Computed values

According to PBEsol ΔSCF on r2SCAN+rVV10 geometries, a surface Rh atom (bonded to H and 9 Rh; level with the adsorbate-free surface's top heavy atom; one of 2 alike) beside reacted EtSH (split into C2H5S (on Rh) and H (on Rh)) on bare Rh(111) (coverage 1.01 per nm²) (remark: its lab check passed, but had no case like this; other products may be lower) has a core-level Rh 3d5/2 binding energy (from the Fermi level, calibrated to one measured line) of 306.80 eV and a core-level Rh 3d5/2 binding-energy shift (relative to the substrate's own line) of -0.42 eV.